DFT results

crystal, system, theory, remark, result
aqueous cleavage of the Hf-O bond of HfF3-OSi(OH)3 (a cluster model of a silicate of Hf) by water, "model with 3 extra explicit waters, bond hydrolysis in pure water", LC-ωPBE-D3(BJ)/SMD//B3LYP-D4, "this method missed its lab check; no saddle was found, so a constrained structure stands in for it; includes the metal's uptake of water; the metal may hold too few waters; forms with a further bridge, which can be much lower, were left out", ΔG(separated reactants → TS) at 25 °C for Hf–O rupture -17.9 kJ mol⁻¹
unimolecular gas-phase decomposition of RuH(CO)2 to RuH(CO) + CO, -, ωB97M-V//ωB97X-D3(BJ), not checked against measurements, ΔE_diss(0 K) 1.54 eV
gas-phase dissociative ionization e⁻ + TiCpCl → TiCp + Cl⁺ + 2 e⁻, -, B2GP-PLYP-D3(BJ)//ωB97X-D3(BJ), not checked against measurements; a ground state's spin is unsure, thermochemical threshold Eth(0 K) 18.38 eV
cubic CaF2, "defect pair of a Cl-for-F substitution and a F vacancy defect, most stable configuration on the diffusion path", r²SCAN, not checked against measurements, "V_rel (q = +1, EF = VBM) 15.7 Å3; relaxation volume in charge state +1 with the Fermi level at the conduction band minimum 26.4 Å3"